Computed values

Within r2SCAN+rVV10, a 5-atom Zn cluster on α-cristobalite SiO2(101) with 2.4 OSiMe3 and 2.4 OH per nm² (lowest form found, unreacted with the surface) (remark: this method missed its lab check; an atom lies within the surface; includes the cost of raising sunken adatoms to the surface) is found to have a per-atom dissociation energy of the supported cluster into isolated adatoms of 0.25 eV and a binding energy of one atom to the rest of the adsorbed cluster, relative to an isolated adatom (positive if bound) of 0.36 eV.

a 4-atom Sb cluster on hydroxylated α-Al2O3(0001), with 15.3 bridging OH per nm² (lowest form found, unreacted with the surface) was studied in rev-vdW-DF2 (remark: the same calculation in r2SCAN+rVV10 missed its lab check), where its per-atom dissociation energy of the supported cluster into isolated adatoms equals 1.96 eV, its binding energy of one atom to the rest of the adsorbed cluster, relative to an isolated adatom (positive if bound) equals 3.09 eV, its binding energy per atom relative to free atoms (positive = bound) equals 2.57 eV and its energy cost of dividing into two surface-bound clusters with 2 and 2 atoms equals 2.56 eV.

a 4-atom Sn cluster on bare W-terminated WC(0001) (lowest total energy among the structures sampled, no cluster-surface reaction) was studied in RPBE (remark: the same calculation in r2SCAN+rVV10 missed its lab check; a larger cell may hold a lower, longer shape), where its per-atom dissociation energy of the supported cluster into isolated adatoms equals 0.39 eV, its binding energy of one atom to the rest of the adsorbed cluster, relative to an isolated adatom (positive if bound) equals 0.38 eV, its binding energy per atom relative to free atoms (positive = bound) equals 3.81 eV and its energy cost of dividing into two surface-bound clusters with 2 and 2 atoms equals 0.42 eV.

Within RPBE, Nb3 cluster on Cu(100) (lowest total energy among the structures sampled, no cluster-surface reaction) (remark: the same calculation in r2SCAN+rVV10 missed its lab check) is found to have a per-atom dissociation energy of the supported cluster into isolated adatoms of 1.53 eV, a binding energy of one atom to the rest of the adsorbed cluster, relative to an isolated adatom (positive if bound) of 2.02 eV, an energy per atom relative to the bulk metal of 1.63 eV and a binding energy per atom relative to free atoms (positive = bound) of 4.76 eV.

Within DFT-PBEsol, Mg_3 adsorbed on 4H-SiC(0001) precovered with 1 ML of H (one atop each topmost Si) (lowest total energy among the structures sampled, no cluster-surface reaction) (remark: the same calculation in r2SCAN+rVV10 missed its lab check) is found to have a per-atom dissociation energy of the supported cluster into isolated adatoms of 0.28 eV, a binding energy of one atom to the rest of the adsorbed cluster, relative to an isolated adatom (positive if bound) of 0.61 eV, an energy per atom relative to the bulk metal of 1.38 eV and a binding energy per atom relative to free atoms (positive = bound) of 0.34 eV.

a 3-atom Au cluster on bare NiAl(110) (lowest form found, unreacted with the surface) was studied in RPBE (remark: the same calculation in r2SCAN+rVV10 missed its lab check), where its per-atom dissociation energy of the supported cluster into isolated adatoms equals 0.02 eV, its binding energy of one atom to the rest of the adsorbed cluster, relative to an isolated adatom (positive if bound) equals 0.05 eV, its energy per atom relative to the bulk metal equals -0.17 eV and its binding energy per atom relative to free atoms (positive = bound) equals 2.63 eV.

the clean TiC(100) surface with an adsorbed Sb_2 cluster (lowest total energy among the structures sampled, no cluster-surface reaction) was studied in DFT-PBEsol (remark: the same calculation in r2SCAN+rVV10 missed its lab check), where its per-atom dissociation energy of the supported cluster into isolated adatoms equals 0.51 eV, its binding energy of one atom to the rest of the adsorbed cluster, relative to an isolated adatom (positive if bound) equals 1.03 eV and its binding energy per atom relative to free atoms (positive = bound) equals 3.55 eV.

Within r2SCAN+rVV10, a supported Mg_3 cluster on θ-TaN(0001) terminated by a complete NH layer at the next N positions (lowest total energy among the structures sampled, no cluster-surface reaction) (remark: this method missed its lab check; rests on an intact structure that is metastable against reacting with the surface; the program warned about an electronic state; the slab's magnetism may be an artefact; an idealized termination) is found to have a per-atom dissociation energy of the supported cluster into isolated adatoms of -0.16 eV, a binding energy of one atom to the rest of the adsorbed cluster, relative to an isolated adatom (positive if bound) of -0.37 eV, an energy per atom relative to the bulk metal of -0.03 eV and a binding energy per atom relative to free atoms (positive = bound) of 1.84 eV.